Calculated properties

When Mg6Zr2NbPb3 (C2/m) is calculated with r2SCAN meta-GGA (remark: without LO-TO splitting), the ω_max(Γ) is 283 cm-1.

When SnGe₃S₂Se₂ (R3m) is calculated with r2SCAN meta-GGA (remark: doubtful: it relaxed to a cell whose proportions differ from the given one's by over 8%; without LO-TO splitting), the ω_max(Γ) is 272 cm-1.

We ran r2SCAN meta-GGA on ordered GaP₀.₇₅As₀.₂₅ (P-43m) (remark: without LO-TO splitting) and found that its ω_max(Γ) is 359 cm-1.

We ran r2SCAN meta-GGA on MoWSrBaO₈ (I-4) (remark: without LO-TO splitting) and found that its ω_max(Γ) is 940 cm-1.